First-principles data

trigonal Cu$_{2}$MgCa$_{2}$ (space group P-3m1) was studied in r²SCAN+rVV10, where its D(E) averaged from about 0.4 eV below to about 0.4 eV above E$_{F}$ equals 0.635 states/eV per atom.